Task: estimate the r2SCAN+D4 result for NbTe₅ (P2₁/m).
Answer: density 6.19 g/cm³, energy above competing phases 57 meV/atom and states at Fermi level 0.25 per eV per atom

Task: estimate the rev-vdW-DF2 result for face-centered cubic Ba.
Answer: density 3.83 g/cm³ and states at Fermi level 1.688 per eV per atom
Measurements on Ba (bcc, Im-3m) find a density of 3.6 g/cm³ (293 K).

Q: What does DFT-r2SCAN give for GaNaK₂P₂ (Ibam)?
A: The density is 2.54 g/cm³, the energy above competing phases is -41 meV/atom and the cohesive energy is 2.67 eV/atom.
Experiment gives it a density of 2.521 g/cm³ (orthorhombic, X-ray density).

Q: What does DFT-r2SCAN give for Pt₄NaSi₄ (I422)?
A: The density is 9.57 g/cm³, the energy above competing phases is -58 meV/atom, the cohesive energy is 5.46 eV/atom and the states at Fermi level is 0.13 per eV per atom.

Task: estimate the MS2 result for Sn₂GaPd₉ (I4mm).
Answer: density 11.39 g/cm³ and states at Fermi level 0.34 per eV per atom

Task: estimate the DFT-r2SCAN result for BiPt₂La₄ (I4̄2d).
Answer: density 8.88 g/cm³, energy above competing phases 84 meV/atom, cohesive energy 5.25 eV/atom and states at Fermi level 1.03 per eV per atom

Task: estimate the r2SCAN+rVV10 result for LaMgSi (I4/mmm).
Answer: density 4.29 g/cm³, energy above competing phases 27 meV/atom, cohesive energy 4.20 eV/atom and states at Fermi level 0.42 per eV per atom

Task: estimate the DFT-r2SCAN result for Mg₄CN₄ (Pnma).
Answer: density 2.74 g/cm³, energy above competing phases 77 meV/atom and cohesive energy 4.51 eV/atom

Q: What does DFT-r2SCAN give for CaSc4Rh5 (P4/mmm)?
A: The density is 7.12 g/cm³, the energy above competing phases is -2 meV/atom, the cohesive energy is 5.48 eV/atom and the states at Fermi level is 0.28 per eV per atom.

Q: What does DFT-r2SCAN give for AcN (P6₃mc)?
A: The density is 8.02 g/cm³, the energy above competing phases is -173 meV/atom and the cohesive energy is 5.45 eV/atom.

Q: What does DFT-r2SCAN give for BiAu₂Pd₃ (P4/mmm)?
A: The density is 14.56 g/cm³, the energy above competing phases is 40 meV/atom, the cohesive energy is 3.70 eV/atom and the states at Fermi level is 0.31 per eV per atom.

Task: estimate the DFT-r2SCAN result for Sc₂Cu₂Sr₃O₅S₂ (I4/mmm).
Answer: density 4.83 g/cm³, energy above competing phases 44 meV/atom and cohesive energy 5.60 eV/atom

Q: What does r2SCAN+rVV10 give for RhI₃ (C2/m)?
A: The density is 6.14 g/cm³, the energy above competing phases is -236 meV/atom and the cohesive energy is 2.87 eV/atom.
Experimentally, it has a density of 6.4 g/cm³ (monoclinic, 298 K).

Q: What does HSEsol give for Sn₁₆Zn₁₅IrSb₃₂ (P4̄)?
A: The density is 5.88 g/cm³ and the energy above competing phases is 47 meV/atom.

Q: What does r2SCAN+rVV10 give for Ir₂CaP₂ (P3₂21)?
A: The density is 9.14 g/cm³, the energy above competing phases is -18 meV/atom and the cohesive energy is 5.88 eV/atom.

Q: What does DFT-r2SCAN give for LiCdBO3 (P-6)?
A: The density is 4.56 g/cm³, the energy above competing phases is -19 meV/atom and the cohesive energy is 5.04 eV/atom.
In experiments on it, the density is 4.5 g/cm³ (hexagonal, single crystal).

Task: estimate the r2SCAN+rVV10 result for B33 PtZr.
Answer: density 12.54 g/cm³, energy above competing phases -131 meV/atom, cohesive energy 7.24 eV/atom and states at Fermi level 0.37 per eV per atom

Q: What does DFT-r2SCAN give for HfWSi (Pnma)?
A: The density is 13.15 g/cm³, the energy above competing phases is -34 meV/atom, the cohesive energy is 6.99 eV/atom and the states at Fermi level is 0.36 per eV per atom.

Task: estimate the DFT-r2SCAN result for Ti₂BiO₆ (P3̄1m).
Answer: density 6.23 g/cm³, energy above competing phases 31 meV/atom and cohesive energy 5.76 eV/atom

Task: estimate the DFT-r2SCAN result for PdGd (Pm3̄m).
Answer: density 9.98 g/cm³, energy above competing phases 49 meV/atom, cohesive energy 4.86 eV/atom and states at Fermi level 0.63 per eV per atom

Q: What does r2SCAN+rVV10 give for AlZnSbTe (R3m)?
A: The density is 4.95 g/cm³, the energy above competing phases is 9 meV/atom and the cohesive energy is 3.06 eV/atom.

Q: What does DFT-r2SCAN give for Ta₈TiBa₇O₁₆N₈ (Pm)?
A: The density is 8.31 g/cm³, the energy above competing phases is 138 meV/atom and the cohesive energy is 6.69 eV/atom.

Task: estimate the DFT-r2SCAN result for Co₃Sc₂Si₅ (C2/c).
Answer: density 5.00 g/cm³, energy above competing phases -3 meV/atom and states at Fermi level 0.34 per eV per atom

Task: estimate the DFT-r2SCAN result for Ti₂ZrN₄ (Pnma).
Answer: density 5.58 g/cm³, energy above competing phases 60 meV/atom and cohesive energy 6.56 eV/atom

Q: What does DFT-r2SCAN give for AlNi₈Lu₃ (P6₃/mmc)?
A: The density is 10.17 g/cm³, the energy above competing phases is 13 meV/atom, the cohesive energy is 4.95 eV/atom and the states at Fermi level is 0.72 per eV per atom.

Q: What does r2SCAN+rVV10 give for double perovskite ScNaCs₂Cl₆ (Fm3̄m)?
A: The density is 3.22 g/cm³, the energy above competing phases is -29 meV/atom and the cohesive energy is 3.96 eV/atom.

Task: estimate the r2SCAN+U+rVV10 result for Ba₃Ni₆V₂O₂₄As₄ (P1).
Answer: density 5.27 g/cm³ and energy above competing phases 0 meV/atom

Task: estimate the r2SCAN+D4 result for 2H-TaSe₂ (P6₃/mmc).
Answer: density 8.29 g/cm³, energy above competing phases -72 meV/atom and states at Fermi level 0.44 per eV per atom
Experiment gives it a density of 8.669 g/cm³ (2H).

Q: What does r2SCAN+rVV10 give for GaTeBr (Pnnm)?
A: The density is 4.98 g/cm³, the energy above competing phases is -48 meV/atom and the cohesive energy is 3.01 eV/atom.
When GaTeBr (phase not stated) is measured, the density is 4.83 g/cm³.

Task: estimate the DFT-r2SCAN result for Ca12OsV7O32 (P1).
Answer: density 3.88 g/cm³, energy above competing phases 23 meV/atom and cohesive energy 5.97 eV/atom

Task: estimate the DFT-r2SCAN result for TaHf₇ (P6̄m2) (without spin polarization).
Answer: density 13.69 g/cm³, cohesive energy 6.54 eV/atom and states at Fermi level 0.907 per eV per atom

Q: What does DFT-r2SCAN give for Cu₄YSi₂ (Cmmm)?
A: The density is 6.55 g/cm³, the energy above competing phases is 35 meV/atom, the cohesive energy is 4.56 eV/atom and the states at Fermi level is 0.27 per eV per atom.